At the r2SCAN level, Al (space group Fm-3m) (remark: not checked against measurements) shows a Al Frenkel pair formation energy (defects far apart) of 4.13 eV.